First-principles data

diamond-cubic germanium(111) (space group Fd-3m) (H-terminated 6.7 Å slab) was studied in PBEsol, where its electron affinity equals 4.14 eV.